Simulation summary

r2SCAN meta-GGA run on NiPtSi2 (P21/m), (11-1) surface finished: r²SCAN adsorption energy of H = -0.627 eV, *CO adsorption energy ΔE from r2SCAN = -1.83 eV, difference in adsorption energy (H minus CO) at the r2SCAN level = 1.21 eV
r2SCAN meta-GGA run on In7V8WO32 (C2/m) finished: compression modulus = 89 GPa
r2SCAN+rVV10 run on C3AsN3F8 (C2/c) finished: formation energy from the elements = -1.36 eV per atom
DD-r2SCANH with spin-orbit coupling run on YSbSe3 (P21/m) finished: minimum direct energy gap less the fundamental gap with the dielectric-dependent hybrid DD-r²SCANH = 0.41 eV
RPBE run on Mn2VGe (110) surface (Fm-3m) (remark: on (110), N next to Mn and V, H to Mn) finished: Ea(NH3(g) dissociative adsorption, RPBE) = 0.22 eV, ΔE‡(NH3* dissociation, RPBE) = 0.80 eV, ETS for NH3 dissociation in RPBE = 0.22 eV
r2SCAN meta-GGA run on TbPdGa2 (041) surface (Cmcm) finished: electron work function = 3.81 eV
r2SCAN+rVV10 run on Sr3Ir (R-3) finished: magnetic moment = 0.00 μB/atom
r2SCAN meta-GGA run on Ti13In3 (P-6m2) finished: formation energy from the elements = -0.12 eV per atom
r2SCAN, against HSE06's band edges run on wurtzite-stannite Cu2CdGeS4 (Pmn21), In on Cd's site finished: depth of the donor charge transition level from the CBM = 0.07 eV, acceptor level above the VBM = 1.64 eV, depth of the defect's deepest level from the nearer band edge = 0.07 eV
r2SCAN meta-GGA run on Ta6Cr3Co3C2 (Imm2) finished: shear modulus = 136 GPa, Young's modulus = 339 GPa
r2SCAN meta-GGA run on Y4Pb2C (I4/mmm) finished: magnetic moment = 0.00 μB/atom
r2SCAN+rVV10 run on Mg2HgTe3 (Cc) finished: ionisation energy of a hydrogen-like donor = 22.7 meV, donor Bohr radius = 30.3 Å, static dielectric constant for point-charge screening = 10.6